First-principles data

| formula | symmetry | case | functional | calculated smallest direct gap [eV] | measured |
|---|---|---|---|---|---|
| monoclinic ordered Sn0.25Ge0.75Te | Cm | (001)-plane biaxial strain: -0.5% | PBE0 | 1.445 | - |
| rhombohedral ordered ScIn0.5Al0.5O3 | R3 | - | HSE03 | 4.984 | - |
| Al6As5Sb | P3m1 | -0.5% biaxial strain in the (0001) plane | PW91 | 0.655 | - |
| WSSe | - | 2D sheet, strained +0.75% along both in-plane axes | GGA-PBEsol | 1.730 | - |
| orthorhombic calcium titanate | Amm2 | - | HSEsol | 4.431 | CaTiO3 (orthorhombic perovskite, Pnma): smallest direct gap 3.5 eV (Gamma-Gamma, approximate) |
| t-hafnia | - | (110)-plane biaxial strain: +1% | GGA-PBEsol | 4.613 | unstrained HfO2 (phase not stated): smallest direct gap 5.9 eV |
| trigonal ordered Ga0.75Al0.25As | P3m1 | - | revPBE | 0.358 | Ga0.75Al0.25As (alloy, F-43m): band gap 1.81 eV (film, 300 K, direct, reflectivity) |
| cubic ordered Si0.875Ge0.125 | P-43m | (001)-plane biaxial strain: +2.4% | GW (G0W0@PBE) | 0.652 | - |
| tetragonal CaAl2HfO6 | I-42m | - | HSE06@PBE | 4.988 | - |
| tetragonal Ba2SrTi3O9 | P4/mmm | uniaxial strain ∥ [001]: +1%, transverse dimensions constant | GGA-PBE | 1.973 | - |
| rhombohedral Cd2PbGeO6 | R3 | using the Cd2SnGeO6 cell parameters | PBE+rVV10L | 0.423 | - |
| cubic potassium hexabromotellurate | - | - | HSE06@PBE | 2.885 | - |